bare, unpassivated (0001) surface of the α polymorph of Al2O3, intact adsorbed SiMe3(NMe2), coverage 0.73 per nm²
functional: r2SCAN on r2SCAN+rVV10 geometries
E_vac(with adsorbate) − E_vac(without adsorbate): -0.67 eV

gallium zinc oxide (amorphous, 1 Ga per 2 Zn), Ga atom (with a share of the trapped electrons; neighbours O at 1.82, 2.00 and 2.01 Å; H at 2.18 Å; nearest metal Ga at 2.46 Å; 1.61 Å from the defect) at an O vacancy holding one H (charge -1; as H on metal; the missing O was bonded to 2 Ga and 1 Zn; nearest metals Ga at 1.6 Å, Ga at 1.7 Å, Zn at 2.1 Å, Zn at 2.6 Å and Zn at 3.5 Å)
functional: r2SCAN meta-GGA
remark: not checked against measurements; a learned potential made the glass; metals trap two of the electrons, and in HSE06 such forms are almost never as stable as charge +1; without the cell's charged background, about 0.2 eV higher per unit of positive charge; with the core hole its sign may differ
ΔEB(Ga 1s, initial state) with respect to the pristine-film Ga average: 0.24 eV
Ga 1s binding energy shift in the initial-state approximation, relative to the same atom without the defect: 0.05 eV

ordered Hf0.5Zr0.5O2 in Pc, (Y_Zr–H_i) defect complex, polar orthorhombic phase, Hf and Zr in alternate (001) planes, charge 0
functional: r2SCAN meta-GGA
O Bader charge (one atom, 3.4 Å from the defect center): -1.34 e
O Bader charge (one atom, 3.7 Å from the defect center): -1.33 e
O Bader charge (one atom, 4.9 Å from the defect center): -1.33 e
O Bader charge (one atom, 5.0 Å from the defect center): -1.33 e

HCl on W(110) bearing a (2×1) half layer of O at threefold sites, coverage 0.88 per nm², intact
functional: RPA@PBEsol//r2SCAN+rVV10
remark: not checked against measurements; at best metastable, as a reacted form is lower in r2SCAN+rVV10
adsorption energy, defined as E(adsorbate/surface) − E(surface) − E(free adsorbate): -0.20 eV

O-site N dopant in amorphous InGaZnO (In/Ga/Zn = 4/2/3), at an O site originally bonded to Ga at 1.80 Å, Zn at 1.89 Å, In at 2.14 Å
functional: HSE06 hybrid DFT
remark: a learned potential made the glass; not checked against measurements, and a related check on crystals missed; a single hole may be bound too weakly; one site in one model
donor ionization energy (0/+): 0.73 eV
E_CBM - E(-/0): 1.07 eV
E(0/+) - E_VBM: 1.51 eV
acceptor ionization energy (-/0): 1.17 eV

thermal atomic layer deposition of NiSi2 from NiCl2 followed by Si2H6 on the Si-terminated NiSi2(111) surface, doses: 10 Pa for 2 s then 100 Pa for 10 s, with 5 s purges
functional: a mean-field microkinetic model on r2SCAN+rVV10//rev-vdW-DF2 (worse than guessing on published processes)
remark: this model missed its lab check; growth from the precursor alone may be false; some by-products' volatility is assumed; saturation is unsure, as dense layers rebuild the surface; self-limited growth; the amount may depend on the film's assumed reach
net Ni GPC at 300 °C: 20 atoms/nm²
net Si GPC at 300 °C: 40 atoms/nm²
net Ni GPC at 400 °C: 28 atoms/nm²
net Si GPC at 400 °C: 57 atoms/nm²

the aqueous cleavage of the Si-O bond of Si(OSiH3)2(CH3)-OSiH3 (a cluster model of a low-k organosilicate) by HF2⁻ with NH4⁺, 3 further explicit waters, etchant at 1 mol/L, its parts already together, associative path
functional: ωB97M-V/C-PCM//B3LYP-D4
remark: this method missed its lab check
Gibbs free energy of the reactant complex relative to the separated reactants at 25 °C: 42.3 kJ/mol
Gibbs free energy of the intermediate (adduct) relative to the separated reactants at 25 °C: 73.1 kJ/mol
Gibbs free energy change from the separated reactants to the product complex at 25 °C: 47.6 kJ/mol

4H-SiC, Cr_C, on the 2a site with 4 Si neighbours at a mean 1.89 Å
functional: DD-RSH-CAM
remark: less sure for a partly filled d or f shell; this method missed its lab check
E(2+/3+) - E_VBM: 0.67 eV
E_CBM - E(2+/3+): 2.66 eV
E(+/2+) - E_VBM: 1.05 eV
E_CBM - E(+/2+): 2.28 eV
E(0/+) - E_VBM: 2.56 eV
donor ionization energy (0/+): 0.77 eV
experiment: SiC (4H, P63mc): defect level below the conduction band = 0.18 eV (for Cr, donor), defect level below the conduction band = 0.15 eV (for Cr, donor)

free-standing wz-AlN(10-10) (bulk space group P6_3mc, thickness of 2 cation layers), bare
functional: r2SCAN+rVV10
remark: not checked against measurements; it may have no barrier to the lower form; only metastable
bond length averaged over cation layer 1 as counted from each of the two surfaces: 1.825 Å

initially clean amorphous HfO2 with 7.5 O atoms per nm² each replaced by 2 Cl, 1.20 nm² cell
functional: HSE06//r2SCAN+rVV10
remark: a rebuilt layer, which a real surface needn't reach; one patch of a glass that a learned potential made; the slab may be too thin
E_VBM − E_vac for the upper half of the slab: -8.94 eV
vacuum-referenced CBM projected on the upper half of the slab: -4.57 eV

V_O + 2 Cl near the a-SiO2/a-InGaZnO4 interface, 0.8 Å into the amorphous InGaZnO4 from interface 1
functional: r2SCAN meta-GGA
remark: one site in one model; includes a wider rearrangement of the stack; its depth differs with its charge; the same calculation in HSE06 missed its lab check
ε(+2/0) − E_VBM, a-InGaZnO4: 0.24 eV

elementary step CH2CHCH2* → CH2CH* + CH2* on Ni-terminated δ-phase Ni2Si(100) (b < a < c setting)
functional: r2SCAN+rVV10//rev-vdW-DF2
remark: the same calculation in rev-vdW-DF2 missed its lab check
activation energy (Ea) relative to the adsorbed reactant state: 1.18 eV